| compound | symmetry | method | remark | result |
|---|---|---|---|---|
| Al2GaP3Ge3S3 | P31m, no. 157 | r2SCAN+D3(BJ) | - | density 3.353 g cm⁻³; average nearest-neighbor distance 2.317 angstrom; unit-cell parameter a 6.250 angstrom; unit-cell parameter c 7.768 angstrom; average distance between Al and its 4 nearest neighbours 2.335 angstrom; average distance between Ga and its 4 nearest neighbours 2.371 angstrom |
| ZnGaAlSeS2Te | P1 | DFT-r2SCAN | - | density 4.229 g cm⁻³; average nearest-neighbor distance 2.356 angstrom; unit-cell parameter a 5.565 angstrom; b 5.648 angstrom; unit-cell parameter c 6.567 angstrom; mean distance between the zinc site and the 4 closest atoms 2.464 angstrom |
| BeZn4SSe4 | R3m, no. 160 | DFT-r2SCAN | - | density 4.893 g cm⁻³; average nearest-neighbor distance 2.349 angstrom; unit-cell parameter a 3.898 angstrom; unit-cell parameter c 47.86 angstrom; mean distance between the beryllium site and the 4 closest atoms 2.316 angstrom |
| SnGeO4 | I41md, no. 109 | DFT-r2SCAN | - | density 6.596 g cm⁻³; average nearest-neighbor distance 1.906 angstrom; unit-cell parameter a 6.506 angstrom; unit-cell parameter c 6.074 angstrom; average distance between Ge and its 6 nearest neighbours 1.922 angstrom; average distance between Sn and its 6 nearest neighbours 2.039 angstrom |
| Mg2ScWO6 | C2/m, no. 12 | DFT-r2SCAN | - | density 5.620 g cm⁻³; average nearest-neighbor distance 1.981 angstrom; unit-cell parameter a 9.234 angstrom; b 5.586 angstrom; unit-cell parameter c 5.146 angstrom; angle β between the conventional lattice vectors a and c 123.8 degrees |
| CdGa4Bi4Te | R3m, no. 160 | DFT-r2SCAN | - | density 6.884 g cm⁻³; average nearest-neighbor distance 2.747 angstrom; unit-cell parameter a 4.513 angstrom; unit-cell parameter c 55.58 angstrom; average distance from the Te site to the atoms in its nearest-neighbour shell 2.668 angstrom |
| La2Au2S5O | P1, no. 1 | DFT-r2SCAN | - | density 6.171 g cm⁻³; average nearest-neighbor distance 2.347 angstrom; unit-cell parameter a 4.307 angstrom; b 7.353 angstrom; unit-cell parameter c 7.482 angstrom; average distance between each O atom and its closest neighbour 2.145 angstrom |
| HfZrB2 | P4/mmm, no. 123 | DFT-PBEsol | - | density 8.605 g cm⁻³; average nearest-neighbor distance 2.412 angstrom; unit-cell parameter a 3.414 angstrom; unit-cell parameter c 4.824 angstrom; mean distance between the boron site and the 6 closest atoms 2.413 angstrom |
| Ba2RuTlO6 | Fm-3m, no. 225 | DFT-HSE06 | not the ground state | density 7.848 g cm⁻³; average nearest-neighbor distance 2.168 angstrom; unit-cell parameter a 8.302 angstrom; mean distance between the thallium site and the 6 closest atoms 2.209 angstrom |
| BaSm2O3 | P-3m1, no. 164 | DFT-PBEsol | - | density 8.097 g cm⁻³; average nearest-neighbor distance 2.486 angstrom; unit-cell parameter a 3.572 angstrom; unit-cell parameter c 9.022 angstrom; mean distance between the samarium site and the 6 closest atoms 2.462 angstrom |
| Pb3CdSTe3 | Amm2 | DFT-r2SCAN | - | density 7.184 g cm⁻³; average nearest-neighbor distance 2.853 angstrom; unit-cell parameter a 4.534 angstrom; b 12.10 angstrom; unit-cell parameter c 9.678 angstrom; mean distance between the cadmium site and the 4 closest atoms 2.874 angstrom |
| CaHfO3 | R3c | DFT-HSE06 | - | density 6.790 g cm⁻³; average nearest-neighbor distance 2.102 angstrom; unit-cell parameter a 5.627 angstrom; mean distance between the hafnium site and the 6 closest atoms 2.090 angstrom |